First-principles data

Q³ α-cristobalite SiO₂(101) surface (4.9 SiOH nm⁻²), band of the O-H stretch of weakly hydrogen-bonded OH bonded to Si (4 modes per cell) at the reacting site before the step O-MoOCl3* + NH3 → O-MoOCl2(NH2)* + HCl (earlier: MoOCl4 binds at O-H and loses Cl as HCl), slab model with a cell area of 1.6 nm² by rev-vdW-DF2 (remark: such values missed their lab check in r2SCAN+rVV10) → harmonic wavenumber (intensity-weighted mean) 3615 cm-1
alpha-alumina in R3̄c, rhombohedral, C_O-Mg_Al associate, charge 0, C1 symmetry, local vibrational mode: the only one by HSE06 at r2SCAN's lattice (remark: its lab check passed, but had no case like this) → harmonic wavenumber 937 cm-1
otherwise H-covered Si(001)-2×1, band of the rock of GeH2 bonded to two Ge (mixed with the motion of the slab's own bonds; rock of GeH3 bonded to Ge; one mode per cell) at the reacting site after the step Ge2H6(g) → Ge2H5* + H* (at the two atoms of one dimer (bare Si and bare Ge)), 2.4 nm² cell by rev-vdW-DF2 (remark: the product may have lower forms; less sure, as it couples to atoms that were held) → harmonic wavenumber 301 cm-1
ferroelectric orthorhombic hafnium oxide, Al_Hf-Hᵢ associate, charge 0, C1 symmetry, local vibrational mode: the highest of 2, mainly a stretch of O-H by HSE06 at r2SCAN's lattice (remark: rough, as the stretch pulls hard on its neighbours) → harmonic wavenumber 3544 cm-1